Within PBEsol, a slab cut parallel to the (001) plane of NiIrO₄ (thickness t ≈ 10 Å (ordered-cell indices), N substitution at the outermost O sites) is found to have a work function Φ of 5.87 eV.

ordered Si₀.₅Ge₀.₂₅Sn₀.₂₅ in No. 10 was studied in PBEsol, where its formation energy per atom equals 0.12 eV per atom.